GGA-PBE run on Cd₂SeTe (#156) finished: lattice constant a = 4.532 Å, lattice constant c = 7.419 Å, density = 5.429 g/cm³, mean distance to the nearest neighbour = 2.734 Å, shortest distance from Te to its first shell of neighbours = 2.824 Å, longest distance from Te to its first shell of neighbours = 2.868 Å
GGA-PBEsol run on Cd6Se5Te (P3m1) finished: lattice constant a = 4.348 Å, lattice constant c = 21.33 Å, density = 5.693 g/cm³, mean distance to the nearest neighbour = 2.648 Å
GGA-PBEsol run on HfNbSe4, sheet finished: lattice constant a = 3.548 Å, lattice constant b = 6.174 Å, mean distance to the nearest neighbour = 2.608 Å, height between the outermost atoms = 3.268 Å, shortest distance from Nb to its first shell of neighbours = 2.601 Å, longest distance from Nb to its first shell of neighbours = 2.604 Å
GGA-PBEsol run on VNbO4 (I41md), spins alternating (001) planes finished: lattice constant a = 6.625 Å, lattice constant c = 5.912 Å, density = 5.321 g/cm³, mean distance to the nearest neighbour = 1.932 Å
GGA-PBEsol run on Li2NbOsS6 (R-3), at 8 GPa finished: lattice constant a = 5.882 Å, lattice constant c = 15.51 Å, density = 5.248 g/cm³, mean distance to the nearest neighbour = 2.309 Å, shortest distance from Nb to its first shell of neighbours = 2.382 Å, longest distance from Nb to its first shell of neighbours = 2.382 Å
r²SCAN run on bcc zirconium, at 1 GPa finished: lattice constant a = 3.566 Å, density = 6.679 g/cm³, mean distance to the nearest neighbour = 3.089 Å, shortest distance from Zr to its first shell of neighbours = 3.089 Å, longest distance from Zr to its first shell of neighbours = 3.089 Å, change in volume = -1.101 %; vs measured: Zr (bcc, Im-3m) at ambient pressure: a = 3.61 Å; Zr (β, bcc, Im-3m) at ambient pressure: density = 6.47 g/cm³ (high-temperature phase, actual measurement temperature unclear)
GGA-PBE run on HgZnS₂ (#156) finished: lattice constant a = 4.022 Å, lattice constant c = 6.686 Å, density = 5.851 g/cm³, mean distance to the nearest neighbour = 2.419 Å, shortest distance from Zn to its first shell of neighbours = 2.347 Å, longest distance from Zn to its first shell of neighbours = 2.428 Å
GGA-PBEsol run on α-aluminum(III) oxide, at 15 GPa finished: lattice constant a = 4.695 Å, lattice constant c = 12.77 Å, density = 4.169 g/cm³, mean distance to the nearest neighbour = 1.829 Å; vs measured: Al2O3 (corundum, R-3c) at ambient pressure: density = 4 g/cm³ (298 K); Al2O3 (α, R-3c) at ambient pressure: a = 4.758, c = 12.991 Å